Ca2Si5N8 [Cc] | DFT (r2SCAN) | mean on site force constant (Ca): 117 N/m | mean on site force constant (Si): 577 N/m | mean on site force constant (N): 399 N/m
layered LiCrO2 [R-3m] | r2SCAN+U | mean on site force constant (Li): 50 N/m | mean on site force constant (Cr): 387 N/m | mean on site force constant (O): 222 N/m
P$_{3}$SbSn$_{2}$Zn$_{2}$ [C2, #5] | r2SCAN+rVV10 | mean on site force constant (Zn): 105 N/m | mean on site force constant (Sn): 175 N/m | mean on site force constant (Sb): 159 N/m | mean on site force constant (P): 163 N/m
FIO$_{2}$ [P2$_{1}$2$_{1}$2$_{1}$, #19] | r2SCAN+rVV10 | mean on site force constant (I): 559 N/m | mean on site force constant (O): 213 N/m | mean on site force constant (F): 123 N/m
Al$_{3}$N$_{2}$Sc$_{9}$ [P$\bar{3}$m1, #164] | DFT (r2SCAN) | mean on site force constant (Sc): 121 N/m | mean on site force constant (Al): 85 N/m | mean on site force constant (N): 172 N/m
Ga$_{2}$LaPd$_{2}$ [P4/nmm, #129] | DFT (r2SCAN) | mean on site force constant (La): 66 N/m | mean on site force constant (Pd): 97 N/m | mean on site force constant (Ga): 106 N/m
β-YF3-type F$_{3}$Sm | DFT (r2SCAN) | mean on site force constant (Sm): 254 N/m | mean on site force constant (F): 108 N/m
O$_{7}$P$_{2}$Pd$_{2}$ [C2/c, #15] | DFT (r2SCAN) | mean on site force constant (Pd): 322 N/m | mean on site force constant (P): 949 N/m | mean on site force constant (O): 369 N/m
CaO$_{6}$W$_{2}$ [C2/m, #12] | r2SCAN+U | mean on site force constant (Ca): 97 N/m | mean on site force constant (W): 559 N/m | mean on site force constant (O): 235 N/m
C$_{4}$H$_{6}$O$_{4}$ [P2$_{1}$/c, #14] | r2SCAN+rVV10 | mean on site force constant (C): 867 N/m | mean on site force constant (H): 220 N/m | mean on site force constant (O): 502 N/m
La2Se3 [Pnma] | r2SCAN+rVV10 | mean on site force constant (La): 111 N/m | mean on site force constant (Se): 86 N/m
GeTe$_{6}$Ti [C2/m, #12] | r2SCAN+rVV10 | mean on site force constant (Ti): 161 N/m | mean on site force constant (Ge): 112 N/m | mean on site force constant (Te): 87 N/m